formula	system	method	remark	result
isolated slab with 6 metal-atom layers built from bulk P42/nmc ZrO₂ in the (101) orientation	hkl for a 3.6 × 3.6 × 5.2 Å cell, adsorbate-free, 2 Zr → Gd substitution + 1 O vacancy per 45 Å² cell, Gd in cation layer 1 from the surface	PBEsol on r2SCAN+rVV10 geometries	not checked against measurements	ΔE_sol (host + bixbyite Gd₂O₃ → doped host + monoclinic ZrO₂) -0.727 eV per Gd; change in E_vac(dopant side) − E_vac(far side) due to doping -0.16 eV
bare Ru(0001)	reaction Hf(NMe2)4 → Hf(NMe2)3* + NMe2* (Hf(NMe2)4 = tetrakis(dimethylamido)hafnium) at a full inhibitor layer of 1,2,4-triazole (bound by triazole → C2H3N3*; 3.8 per nm²), 1.57 nm² cell	r2SCAN+rVV10	an unconfirmed saddle; the inhibitors move aside, over an unknown barrier	Bader charge on the reacting Ru atom in the transition state 0.20 e; Bader charge on the reacting Hf atom in the transition state 2.48 e; Bader charge on the reacting N atom in the transition state -1.10 e